Simulation summary

| compound | symmetry | functional | volumetric mass density [g/cm^3] | energy relative to competing phases [meV/atom] | crystal binding energy relative to isolated atoms [eV per atom] | Fermi-level density of states [per eV per atom] |
|---|---|---|---|---|---|---|
| NaNb24C12O8 | P-3m1 | r²SCAN | 6.79 | 50 | 7.18 | 0.27 |